{"compound": "IrCo3", "space_group": "Pmm2", "method": "r²SCAN", "optical absorption per unit volume of a small spherical particle in water between 400 and 700 nm [μm²/μm³]": 9.2, "optical absorption per unit volume of a small spherical particle in water between 700 and 1350 nm [μm²/μm³]": 3.2}
{"compound": "Ga2InIr2NiZr3", "space_group": "Amm2", "method": "r²SCAN", "optical absorption per unit volume of a small spherical particle in water between 400 and 700 nm [μm²/μm³]": 11, "optical absorption per unit volume of a small spherical particle in water between 700 and 1350 nm [μm²/μm³]": 3.7}
{"compound": "ZnRh3Sc2", "space_group": "P-3m1", "method": "r²SCAN", "optical absorption per unit volume of a small spherical particle in water between 400 and 700 nm [μm²/μm³]": 18, "optical absorption per unit volume of a small spherical particle in water between 700 and 1350 nm [μm²/μm³]": 4.9}
{"compound": "InPd2Ba2", "space_group": "Fdd2", "method": "r²SCAN", "optical absorption per unit volume of a small spherical particle in water between 400 and 700 nm [μm²/μm³]": 26, "optical absorption per unit volume of a small spherical particle in water between 700 and 1350 nm [μm²/μm³]": 6.0}
{"compound": "Pt2Pd3Y", "space_group": "R-3m", "method": "r²SCAN", "optical absorption per unit volume of a small spherical particle in water between 400 and 700 nm [μm²/μm³]": 18, "optical absorption per unit volume of a small spherical particle in water between 700 and 1350 nm [μm²/μm³]": 4.9}
{"compound": "ZnCuNb2", "space_group": "P4/mmm", "method": "r²SCAN", "optical absorption per unit volume of a small spherical particle in water between 400 and 700 nm [μm²/μm³]": 12, "optical absorption per unit volume of a small spherical particle in water between 700 and 1350 nm [μm²/μm³]": 6.2}
{"compound": "ScTiIrCu", "space_group": "F-43m", "method": "r²SCAN", "optical absorption per unit volume of a small spherical particle in water between 400 and 700 nm [μm²/μm³]": 18, "optical absorption per unit volume of a small spherical particle in water between 700 and 1350 nm [μm²/μm³]": 5.9}
{"compound": "Al3Fe2", "space_group": "I4/mmm", "method": "r²SCAN", "optical absorption per unit volume of a small spherical particle in water between 400 and 700 nm [μm²/μm³]": 12, "optical absorption per unit volume of a small spherical particle in water between 700 and 1350 nm [μm²/μm³]": 4.5}
{"compound": "SnAl4Au3Ac2", "space_group": "P-4m2", "method": "r²SCAN", "optical absorption per unit volume of a small spherical particle in water between 400 and 700 nm [μm²/μm³]": 14, "optical absorption per unit volume of a small spherical particle in water between 700 and 1350 nm [μm²/μm³]": 6.5}
{"compound": "AuPd2La", "space_group": "P4/mmm", "method": "r²SCAN", "optical absorption per unit volume of a small spherical particle in water between 400 and 700 nm [μm²/μm³]": 15, "optical absorption per unit volume of a small spherical particle in water between 700 and 1350 nm [μm²/μm³]": 5.0}
{"compound": "ZnRh4", "space_group": "I4/m", "method": "r²SCAN", "optical absorption per unit volume of a small spherical particle in water between 400 and 700 nm [μm²/μm³]": 8.2, "optical absorption per unit volume of a small spherical particle in water between 700 and 1350 nm [μm²/μm³]": 1.8}
{"compound": "Co2Fe", "space_group": "P-3m1", "method": "r²SCAN", "optical absorption per unit volume of a small spherical particle in water between 400 and 700 nm [μm²/μm³]": 15, "optical absorption per unit volume of a small spherical particle in water between 700 and 1350 nm [μm²/μm³]": 6.0}
{"compound": "ZnRu4Ti5", "space_group": "P4/mmm", "method": "r²SCAN", "optical absorption per unit volume of a small spherical particle in water between 400 and 700 nm [μm²/μm³]": 7.6, "optical absorption per unit volume of a small spherical particle in water between 700 and 1350 nm [μm²/μm³]": 3.2}
{"compound": "CuHoGe", "space_group": "P63mc", "method": "r²SCAN", "optical absorption per unit volume of a small spherical particle in water between 400 and 700 nm [μm²/μm³]": 16, "optical absorption per unit volume of a small spherical particle in water between 700 and 1350 nm [μm²/μm³]": 2.1}
{"compound": "SnAu5Sr6", "space_group": "Immm", "method": "r²SCAN", "optical absorption per unit volume of a small spherical particle in water between 400 and 700 nm [μm²/μm³]": 37, "optical absorption per unit volume of a small spherical particle in water between 700 and 1350 nm [μm²/μm³]": 6.1}
{"compound": "Al3ZnCa3", "space_group": "C2/m", "method": "r²SCAN", "optical absorption per unit volume of a small spherical particle in water between 400 and 700 nm [μm²/μm³]": 23, "optical absorption per unit volume of a small spherical particle in water between 700 and 1350 nm [μm²/μm³]": 5.7}
{"compound": "SnNiMg", "space_group": "F-43m", "method": "r²SCAN", "optical absorption per unit volume of a small spherical particle in water between 400 and 700 nm [μm²/μm³]": 27, "optical absorption per unit volume of a small spherical particle in water between 700 and 1350 nm [μm²/μm³]": 5.1}
{"compound": "PdMg3", "space_group": "Pmmn", "method": "r²SCAN", "optical absorption per unit volume of a small spherical particle in water between 400 and 700 nm [μm²/μm³]": 21, "optical absorption per unit volume of a small spherical particle in water between 700 and 1350 nm [μm²/μm³]": 3.2}
{"compound": "RuCoTiSc", "space_group": "F-43m", "method": "r²SCAN", "optical absorption per unit volume of a small spherical particle in water between 400 and 700 nm [μm²/μm³]": 9.1, "optical absorption per unit volume of a small spherical particle in water between 700 and 1350 nm [μm²/μm³]": 4.7}
{"compound": "Pt7Sc3Si4", "space_group": "C2/m", "method": "r²SCAN", "optical absorption per unit volume of a small spherical particle in water between 400 and 700 nm [μm²/μm³]": 13, "optical absorption per unit volume of a small spherical particle in water between 700 and 1350 nm [μm²/μm³]": 5.5}
{"compound": "HoCu2In", "space_group": "Fm-3m", "method": "r²SCAN", "optical absorption per unit volume of a small spherical particle in water between 400 and 700 nm [μm²/μm³]": 17, "optical absorption per unit volume of a small spherical particle in water between 700 and 1350 nm [μm²/μm³]": 6.6}
{"compound": "AlZnAg5", "space_group": "Cmcm", "method": "r²SCAN", "optical absorption per unit volume of a small spherical particle in water between 400 and 700 nm [μm²/μm³]": 20, "optical absorption per unit volume of a small spherical particle in water between 700 and 1350 nm [μm²/μm³]": 3.0}
{"compound": "VWCrMn", "space_group": "F-43m", "method": "r²SCAN", "optical absorption per unit volume of a small spherical particle in water between 400 and 700 nm [μm²/μm³]": 7.4, "optical absorption per unit volume of a small spherical particle in water between 700 and 1350 nm [μm²/μm³]": 3.5}
{"compound": "Ga2NiCo", "space_group": "P4/mmm", "method": "r²SCAN", "optical absorption per unit volume of a small spherical particle in water between 400 and 700 nm [μm²/μm³]": 19, "optical absorption per unit volume of a small spherical particle in water between 700 and 1350 nm [μm²/μm³]": 9.7}